amorphous oxide with a metal composition of In:Ga:Zn = 1:4:1, O atom (bonded to 2 Ga and 2 Zn; 2.70 Å from the defect) at interstitial H (charge -1; as H on metal; nearest metals Ga at 1.7 Å, Zn at 1.9 Å, Ga at 2.5 Å, Ga at 2.6 Å and Ga at 3.2 Å)
functional: DFT (r2SCAN)
remark: such values missed their lab check; a learned potential made the glass; usually not the lowest form at this charge
quadrupole coupling C_Q of ¹⁷O: -3.89 MHz
field-gradient asymmetry η: 0.76

amorphous gallium zinc oxide with an atomic Ga:Zn ratio of 5:1, O atom (bonded to 3 Ga; 3.53 Å from the defect) at interstitial H (charge +1; as a hydroxyl; nearest metals Ga at 2.4 Å, Ga at 2.5 Å, Ga at 2.7 Å, Ga at 3.1 Å and Ga at 3.4 Å)
functional: DFT (r2SCAN)
remark: such values missed their lab check; a learned potential made the glass; includes a lasting rearrangement of the glass
quadrupole coupling C_Q of ¹⁷O: 6.64 MHz
field-gradient asymmetry η: 0.21

amorphous In-Ga-Zn oxide (In:Ga:Zn = 3:2:1), O atom (bonded to 2 In and 2 Ga; to 1 In and 2 Ga without the defect; 2.62 Å from the defect) at an O vacancy holding two H (charge 0; as two H on metals; the missing O was bonded to 2 In and 2 Ga; nearest metals Ga at 1.6 Å, Ga at 1.9 Å, In at 2.9 Å, In at 3.4 Å and In at 3.5 Å)
functional: DFT (r2SCAN)
remark: such values missed their lab check; a learned potential made the glass; includes a lasting rearrangement of the glass
quadrupole coupling C_Q of ¹⁷O: -3.37 MHz
field-gradient asymmetry η: 0.55

amorphous In-Ga oxide (In:Ga = 1:2), O atom (bonded to 4 In at 2.10 to 2.50 Å), defect-free, quenched sample 6
functional: r²SCAN with semicore states
remark: such values missed their lab check; a learned potential made the glass
quadrupole coupling C_Q of ¹⁷O: 3.09 MHz